Computed values

Ag2GeS3 (Imm2)
functional: r²SCAN
mean phonon frequency: 176 cm-1
Debye temperature of the mean phonon frequency: 337 K
widest phonon gap: 52 cm-1
zero point energy: 32.7 meV/atom
isochoric specific heat at 298 K: 0.359 J/(g K)

MoO6ScSr2 (P21/c)
functional: r2SCAN+U
mean phonon frequency (Sr): 125 cm-1
mean phonon frequency (Sc): 297 cm-1
mean phonon frequency (Mo): 262 cm-1
mean phonon frequency (O): 390 cm-1

Cu2S3Si (Cmc21)
functional: r²SCAN
mean phonon frequency (Cu): 119 cm-1
mean phonon frequency (Si): 365 cm-1
mean phonon frequency (S): 285 cm-1

Ag3SbTe4 (Pmn21)
functional: r2SCAN+rVV10
mean phonon frequency (Ag): 79 cm-1
mean phonon frequency (Sb): 129 cm-1
mean phonon frequency (Te): 101 cm-1

CNNaS (Pnma)
functional: r²SCAN
mean phonon frequency (Na): 156 cm-1
mean phonon frequency (C): 748 cm-1
mean phonon frequency (N): 534 cm-1
mean phonon frequency (S): 226 cm-1

CsNp(PO4)2 (P-3)
functional: r²SCAN
mean phonon frequency (Cs): 50 cm-1
mean phonon frequency (Np): 140 cm-1
mean phonon frequency (P): 616 cm-1
mean phonon frequency (O): 463 cm-1

BaCa2RhO5 (Immm)
functional: r²SCAN
mean phonon frequency (Ba): 97 cm-1
mean phonon frequency (Ca): 226 cm-1
mean phonon frequency (Rh): 264 cm-1
mean phonon frequency (O): 374 cm-1

Ca7Mg2N6 (C2/m)
functional: r²SCAN
mean phonon frequency (Ca): 211 cm-1
mean phonon frequency (Mg): 317 cm-1
mean phonon frequency (N): 378 cm-1

Ge3IrSr (I4mm)
functional: r²SCAN
mean phonon frequency (Sr): 118 cm-1
mean phonon frequency (Ir): 126 cm-1
mean phonon frequency (Ge): 153 cm-1

SrCaSb (I4/mmm)
functional: r2SCAN+rVV10
mean phonon frequency (Sr): 97 cm-1
mean phonon frequency (Ca): 159 cm-1
mean phonon frequency (Sb): 92 cm-1

LaCu (Pnma)
functional: r²SCAN
mean phonon frequency (La): 82 cm-1
mean phonon frequency (Cu): 113 cm-1

CsFO3S (P21/c)
functional: r²SCAN
mean phonon frequency (Cs): 58 cm-1
mean phonon frequency (S): 664 cm-1
mean phonon frequency (O): 488 cm-1
mean phonon frequency (F): 304 cm-1

Ge2LaPt (Cmcm)
functional: r²SCAN
mean phonon frequency (La): 101 cm-1
mean phonon frequency (Pt): 108 cm-1
mean phonon frequency (Ge): 161 cm-1

Ba4F6O (P42/nmc)
functional: r²SCAN
mean phonon frequency (Ba): 106 cm-1
mean phonon frequency (O): 303 cm-1
mean phonon frequency (F): 209 cm-1

BRh3Zr (Pm-3m)
functional: r²SCAN
mean phonon frequency (Zr): 137 cm-1
mean phonon frequency (Rh): 148 cm-1
mean phonon frequency (B): 592 cm-1

Lu2O7V2 (P1)
functional: r2SCAN+U
mean phonon frequency (Lu): 131 cm-1
mean phonon frequency (V): 360 cm-1
mean phonon frequency (O): 416 cm-1

sillenite-type Bi12GeO20
functional: r²SCAN
mean phonon frequency (Bi): 105 cm-1
mean phonon frequency (Ge): 280 cm-1
mean phonon frequency (O): 371 cm-1

Ca6MoO8 (I4/mmm)
functional: r2SCAN+U
mean phonon frequency (Ca): 236 cm-1
mean phonon frequency (Mo): 236 cm-1
mean phonon frequency (O): 383 cm-1

Bi2MnF12 (P1)
functional: r2SCAN+U
mean phonon frequency (Bi): 123 cm-1
mean phonon frequency (Mn): 372 cm-1
mean phonon frequency (F): 300 cm-1

CuSi2P3 (Imm2)
functional: r²SCAN
mean phonon frequency: 303 cm-1
Debye temperature of the mean phonon frequency: 581 K
widest phonon gap: 32 cm-1
zero point energy: 56.3 meV/atom
isochoric specific heat at 298 K: 0.578 J/(g K)

YbAg (Pm-3m)
functional: r²SCAN
mean phonon frequency (Yb): 78 cm-1
mean phonon frequency (Ag): 74 cm-1

Mn4Al11 (P-1)
functional: r²SCAN
mean phonon frequency (Mn): 225 cm-1
mean phonon frequency (Al): 273 cm-1

CrMoO7V (P-1)
functional: r2SCAN+U
mean phonon frequency (Cr): 307 cm-1
mean phonon frequency (V): 422 cm-1
mean phonon frequency (Mo): 295 cm-1
mean phonon frequency (O): 446 cm-1

VP2S6 (P1)
functional: r2SCAN+rVV10
mean phonon frequency (V): 213 cm-1
mean phonon frequency (P): 403 cm-1
mean phonon frequency (S): 245 cm-1

inverse spinel Ga2MgO4 (Imma)
functional: r²SCAN
mean phonon frequency (Mg): 374 cm-1
mean phonon frequency (Ga): 244 cm-1
mean phonon frequency (O): 487 cm-1

Co3O8Zn2 (P-1)
functional: r2SCAN+U
mean phonon frequency (Zn): 173 cm-1
mean phonon frequency (Co): 358 cm-1
mean phonon frequency (O): 493 cm-1

AgAsRb2S4 (P-1)
functional: r2SCAN+rVV10
mean phonon frequency (Rb): 70 cm-1
mean phonon frequency (Ag): 71 cm-1
mean phonon frequency (As): 222 cm-1
mean phonon frequency (S): 218 cm-1

β-Cu2HgI4
functional: r2SCAN+rVV10
mean phonon frequency (Cu): 104 cm-1
mean phonon frequency (Hg): 60 cm-1
mean phonon frequency (I): 91 cm-1

F2La2OSe (R-3m)
functional: r²SCAN
mean phonon frequency (La): 132 cm-1
mean phonon frequency (O): 327 cm-1
mean phonon frequency (Se): 131 cm-1
mean phonon frequency (F): 271 cm-1

Mo3O14P2Sr (P21/m)
functional: r2SCAN+U
mean phonon frequency (Sr): 120 cm-1
mean phonon frequency (Mo): 274 cm-1
mean phonon frequency (P): 650 cm-1
mean phonon frequency (O): 481 cm-1

RhYb (Pm-3m)
functional: r²SCAN
mean phonon frequency (Yb): 101 cm-1
mean phonon frequency (Rh): 115 cm-1

AgNa2Sb (Cmcm)
functional: r2SCAN+rVV10
mean phonon frequency (Na): 133 cm-1
mean phonon frequency (Ag): 90 cm-1
mean phonon frequency (Sb): 102 cm-1